Q: What does GLLB-SC give for LiZnPO4 (I-4)?
A: The mean electron effective mass is 0.59 electron masses.

Task: estimate the PBE+D3(BJ) result for AsAl2BN4 (Cm).
Answer: mean electron effective mass 1.08 electron masses

Q: What does DFT (PBE) give for InGaAlP<sub>3</sub> (indium gallium aluminum phosphide) (Imm2) (+3% biaxial strain in the (001) plane)?
A: The mean electron effective mass is 0.12 electron masses.

Task: estimate the DFT (PBE) result for cubic double perovskite WCdSr2O6 (Fm-3m, cubic).
Answer: mean electron effective mass 2.01 electron masses

Task: estimate the DFT-LDA result for SnSi<sub>5</sub>C<sub>6</sub> (C2) (at 20 GPa).
Answer: mean electron effective mass 0.29 electron masses

Task: estimate the optB88-vdW result for K<sub>2</sub>TaNbO<sub>6</sub> (potassium tantalum niobium oxide) (P4mm) (+0.75% uniaxial strain along [100]).
Answer: mean electron effective mass 0.41 electron masses

Task: estimate the r2SCAN meta-GGA result for B6As (R-3m).
Answer: mean electron effective mass 0.33 electron masses

Q: What does DFT (PBEsol) give for MoWO6 (Amm2)?
A: The mean electron effective mass is 0.42 electron masses.

Task: estimate the PBE+U result for Sr<sub>3</sub>SnTi<sub>2</sub>O<sub>9</sub> (strontium tin titanium oxide) (Cmmm) (remark: doubtful).
Answer: mean electron effective mass 1.52 electron masses

Q: What does SCAN give for InAlZnO4 (R3m)?
A: The mean electron effective mass is 0.28 electron masses.

Q: What does DFT-LDA give for Li<sub>2</sub>BiSbO<sub>6</sub> (R3) (+1.6% biaxial strain in the (0001) plane)?
A: The mean electron effective mass is 0.42 electron masses.

Q: What does PBE+D3(BJ) give for PbGeCl<sub>6</sub> (P312)?
A: The mean electron effective mass is 1.35 electron masses.

Q: What does DFT (PBE) give for K3AgCr2O8 (P-3m1) (+1.12% shear strain between [0001] and [1-100]) (remark: doubtful: the cell may not be fully relaxed)?
A: The mean electron effective mass is 2.96 electron masses.

Q: What does MS2 give for Ga<sub>2</sub>AlBAs<sub>4</sub> (Pm)?
A: The mean electron effective mass is 0.21 electron masses.

Task: estimate the DFT (PBEsol) result for HfGe<sub>2</sub>TiO<sub>8</sub> (C2/m) (+2% biaxial strain in the (010) plane, other dimensions held).
Answer: mean electron effective mass 0.43 electron masses

Q: What does DFT (PBEsol) give for marcasite-type RuP<sub>2</sub> (Pnnm) (+2% uniaxial strain along [100])?
A: The mean electron effective mass is 0.61 electron masses.